DFT results

IrCrYO6 (P-31c, trigonal), absolute temperature 600 K
functional: r²SCAN+U
upper cut-off frequency enclosing 50% of the integrated spectral thermal conductivity κ(ω) for 100 nm grains: 75 cm⁻¹
upper cut-off frequency enclosing 90% of the integrated spectral thermal conductivity κ(ω) for 100 nm grains: 198 cm⁻¹

PdPS (Pbcn), at 300 K
functional: r²SCAN+rVV10
upper cut-off frequency enclosing 50% of the integrated spectral thermal conductivity κ(ω) for 100 nm grains: 80 cm⁻¹
upper cut-off frequency enclosing 90% of the integrated spectral thermal conductivity κ(ω) for 100 nm grains: 156 cm⁻¹

SnGeO3 (R-3, rhombohedral), absolute temperature 300 K
functional: r²SCAN+rVV10
upper cut-off frequency enclosing 50% of the integrated spectral thermal conductivity κ(ω) for 100 nm grains: 72 cm⁻¹
upper cut-off frequency enclosing 90% of the integrated spectral thermal conductivity κ(ω) for 100 nm grains: 222 cm⁻¹

La3BO3N2 (Pnma), at 300 K
functional: r2SCAN
upper cut-off frequency enclosing 50% of the integrated spectral thermal conductivity κ(ω) for 100 nm grains: 71 cm⁻¹
upper cut-off frequency enclosing 90% of the integrated spectral thermal conductivity κ(ω) for 100 nm grains: 269 cm⁻¹